First-principles data

HfVO4(001) slab (space group C2/m), O termination above O and HfV; r²SCAN+U; surface energy 0.9 J/m2
AlAs (space group F-43m), C migration by the interstitial mechanism, zinc-blende, charge 0, unpaired electrons: 2; DFT-HSE06 (remark: The search reached its limit of time before it had tried every likely hop, so a lower path is likelier than usual; If the spin changes on the way, to 0 unpaired electrons, the barrier in r2SCAN could be as low as 0.93 eV; If the spin changes on the way, to 0 unpaired electrons, the barrier in HSE06 could be as low as 0.80 eV); migration barrier (in all three dimensions) 1.53 eV